DFT results

Within PBEsol ΔSCF on r²SCAN+rVV10 geometries, a surface Ru atom (bonded to 6 Al and 4 Ru, and to Cl of the adsorbate; level with the adsorbate-free surface's top heavy atom; one of 3 alike) beside reacted SnCl4 (split into Cl2Sn (on Ru) and 2 × Cl (on Al and Ru)) on bare RuAl (110) substrate (surface concentration Γ = 1.00 nm⁻²) (remark: its lab check passed, but had no case like this; its calibration, in a metal, may not carry over; other products may be lower) is found to have a Ru 3d5/2 binding energy (referenced to the Fermi level, calibrated to one measured line) of 278.67 eV. A surface Ru atom (bonded to H and 9 Ru; 1.2 Å below the adsorbate-free surface's top heavy atom; one of 2 alike) beside intact adsorbed trisilylamine on Ru(0001), with a quarter layer of O in hcp hollows (2×2) (coverage 0.99 per nm²) was studied in r²SCAN ΔSCF on r²SCAN+rVV10 geometries (remark: its lab check passed, but had no case like this; at best metastable, as a reacted form is lower), where its Ru 3d5/2 binding energy (referenced to the Fermi level, calibrated to one measured line) equals 279.59 eV, its Ru 3d5/2 chemical shift referenced to the substrate's own Ru 3d5/2 line equals -0.40 eV, its Ru 3d5/2 initial-state shift vs. the substrate line equals -0.39 eV and its core-hole screening contribution to the Ru 3d5/2 BE shift relative to the substrate signal equals -0.01 eV.